Calculated properties

SiH2I2 adsorbed on amorphous Al2O3 with 7.2 F per nm², coverage 0.90 per nm², intact by RPBE-D3//r²SCAN+rVV10 (remark: not checked against measurements; one small patch, and a learned potential made the glass; the surface is metastable, as it has a lower form) → energy of adsorption, negative when adsorption is favorable -0.81 eV
SiI2 adsorbed on Ni-terminated δ-Ni2Si(100) (axes b < a < c) precovered with 13.4 Si per nm², 1.05 nm² cell by RPBE//rev-vdW-DF2 (remark: the same calculation in rev-vdW-DF2 missed its lab check on clean surfaces; the surface itself rearranges) → Ead (negative = bound) -1.41 eV
Si3H8 adsorbed on the Ni/Si-terminated (111) surface of NiSi precovered with 1.9 Me-amd per nm², 1.54 nm² cell, Me-amd: N,N'-dimethylacetamidinate by RPBE//rev-vdW-DF2 (remark: the same calculation in rev-vdW-DF2 missed its lab check on clean surfaces; the layer rearranges into a higher form than its reference, and a lower one may exist; an adsorbed state may be short-lived; it may split as it lands; the search may have missed a lower arrangement of the layer) → Ead (negative = bound) 0.30 eV
B2H6 adsorbate on a clean Cu2O(111) substrate, coverage 0.81 per nm², intact by HSE06-D3//r²SCAN+rVV10 (remark: not checked against measurements; at best metastable, as a reacted form is lower in r2SCAN+rVV10) → energy of adsorption, negative when adsorption is favorable -0.89 eV
Ni(Me-amd)2 adsorbed on Al/Ni-terminated NiAl(110) precovered with 2.4 Me-amd per nm², 1.64 nm² cell, Me-amd: N,N'-dimethylacetamidinate by RPBE//rev-vdW-DF2 (remark: the same calculation in rev-vdW-DF2 missed its lab check on clean surfaces; an adsorbed state may be short-lived) → Ead (negative = bound) 3.45 eV
Al(CH3CH(CH2)CH3)3 adsorbed on Al/Sc-terminated Al3Sc(111) precovered with 2.0 Me-amd per nm², 2.03 nm² cell, Me-amd: N,N'-dimethylacetamidinate by r²SCAN+rVV10//rev-vdW-DF2 (remark: the same calculation in rev-vdW-DF2 missed its lab check on clean surfaces) → Ead (negative = bound) -0.66 eV, change in adsorption energy relative to the clean surface (positive = weaker binding) 0.93 eV
N2H4 on the methylcyclopentadienyl-modified Ru(0001) slab (initial MeCp surface density 1.9 per nm²), 1.59 nm² cell by optB88-vdW//rev-vdW-DF2 (remark: the same calculation in rev-vdW-DF2 missed its lab check on clean surfaces) → Ead (negative = bound) -1.15 eV
chd adsorbed on Ir(111) precovered with 6.8 Cl per nm², 1.03 nm² cell, chd: 1,3-cyclohexadiene by RPBE//rev-vdW-DF2 (remark: the same calculation in rev-vdW-DF2 missed its lab check on clean surfaces) → Ead (negative = bound) 1.06 eV, change in adsorption energy relative to the clean surface (positive = weaker binding) 1.87 eV
Si2H6 adsorbed on Co/Si-terminated CoSi(100) precovered with 3.2 Me-amd per nm², 1.56 nm² cell, Me-amd: N,N'-dimethylacetamidinate by rev-vdW-DF2 (remark: this method missed its lab check on clean surfaces; it may split as it lands; the layer has a lower arrangement that the search missed) → Ead (negative = bound) -0.97 eV
AlMe2(OiPr) adsorbed on GaN(0001), with NH2 on three in four of the top Ga atoms and NH3 on the rest, coverage 0.95 per nm², intact by r²SCAN+rVV10 (remark: not checked against measurements; the slab has an unscreened polarization field; counts from the monomer, though the vapour can be largely dimers) → energy of adsorption, negative when adsorption is favorable -1.54 eV
chlorine atom on Ru/Si-terminated RuSi(110) with the CsCl structure, precovered with P at 6.2 per nm², 0.97 nm² cell by r²SCAN+rVV10//rev-vdW-DF2 (remark: the same calculation in rev-vdW-DF2 missed its lab check on clean surfaces; the surface itself rearranges) → Ead (negative = bound) -2.87 eV, change in adsorption energy relative to the clean surface (positive = weaker binding) 0.19 eV
NbCl5 adsorbate on the Si termination of NbSi2(10-12) with an existing CH3 adlayer (6.5 CH3 nm⁻²), 1.53 nm² cell by rev-vdW-DF2 (remark: this method missed its lab check on clean surfaces; the surface itself rearranges; includes a transfer of charge that depends on the cell, and is probably overstated; may include a further rebuilding of the surface) → Ead (negative = bound) -0.95 eV
clean beta-phase Ga2O3(010) substrate after WCl5 adsorption, coverage 0.73 per nm², intact by RPBE-D3//r²SCAN+rVV10 (remark: not checked against measurements; the surface is metastable, as it has a lower form; at best metastable, as a reacted form is lower in r2SCAN+rVV10; a bond of the surface opens) → energy of adsorption, negative when adsorption is favorable -3.17 eV
adsorbed CH3OH on Rh(211) (cyclopentadienyl precoverage 1.7 nm⁻²), 1.78 nm² cell by r²SCAN+rVV10//rev-vdW-DF2 (remark: the same calculation in rev-vdW-DF2 missed its lab check on clean surfaces; the search may have missed a lower arrangement of the layer; the slab's lower magnetic state isn't used) → Ead (negative = bound) -0.86 eV
chlorotrimethylsilane on the bare NiO(100) surface, coverage 0.73 per nm², intact by rev-vdW-DF2//r²SCAN+rVV10 (remark: not checked against measurements; no Hubbard U) → energy of adsorption, negative when adsorption is favorable -0.63 eV
acetylacetone (enol) adsorbed on AlN(10-10), with one F on each top Al and one H on each top N, coverage 1.08 per nm², intact by r²SCAN+rVV10 (remark: not checked against measurements) → energy of adsorption, negative when adsorption is favorable -0.81 eV
CoCp2 adsorbed on bare MgO(100), coverage 0.71 per nm², intact by HSE06-D3//r²SCAN+rVV10 (remark: not checked against measurements) → energy of adsorption, negative when adsorption is favorable -0.74 eV
(CH3)2NNH2 adsorbed on Mo(110) precovered with 10.7 CO per nm², 1.12 nm² cell by rev-vdW-DF2 (remark: this method missed its lab check on clean surfaces) → Ead (negative = bound) -1.05 eV, change in adsorption energy relative to the clean surface (positive = weaker binding) 0.72 eV
WO2Cl2 adsorbed on the O-precovered (12.9 nm⁻²), Si-terminated (112) surface of tetragonal WSi2, 1.24 nm² cell by optB88-vdW//rev-vdW-DF2 (remark: the same calculation in rev-vdW-DF2 missed its lab check on clean surfaces; the surface itself rearranges; an adsorbed state may be short-lived; it may split as it lands; may include a further rebuilding of the surface) → Ead (negative = bound) -1.25 eV
SiMe3(NHSiMe3) adsorbed on bare β-Si3N4(0001), coverage 0.67 per nm², intact by RPBE-D3//r²SCAN+rVV10 (remark: not checked against measurements; the surface is metastable, as it has a lower form; at best metastable, as a reacted form is lower in r2SCAN+rVV10) → energy of adsorption, negative when adsorption is favorable -1.75 eV
Hf(NEtMe)4 adsorbed on Si0.5Ge0.5(100), with OH on each dimer's Si and H on its Ge, on alternate sides of the row, coverage 0.41 per nm², intact by r²SCAN+rVV10 (remark: not checked against measurements; one random arrangement of the alloy; at best metastable, as a reacted form is lower in r2SCAN+rVV10) → energy of adsorption, negative when adsorption is favorable -1.06 eV
adsorbed Al(C2H5)3 on Al-terminated Al3Ta(110) carrying 7.2 pre-adsorbed Cl per nm², 1.4 nm² cell by r²SCAN+rVV10//rev-vdW-DF2 (remark: the same calculation in rev-vdW-DF2 missed its lab check on clean surfaces; the surface itself rearranges; the layer rearranges into a lower form than its reference; may include a further rebuilding of the surface) → Ead (negative = bound) -0.89 eV
Mo(PF3)6 on the Mo/Si-terminated (110) surface of tetragonal MoSi2 by r²SCAN+rVV10//rev-vdW-DF2 (remark: the same calculation in rev-vdW-DF2 missed its lab check) → Ead (negative = bound) -0.77 eV, formation energy referenced to solid Mo and gas-phase HF, PH3 and H2 -13.52 eV
ZrCl4 adsorbed on unpassivated 4H-SiC(11-20), coverage 0.93 per nm², intact by r²SCAN+rVV10 (remark: this method missed its lab check) → energy of adsorption, negative when adsorption is favorable -3.09 eV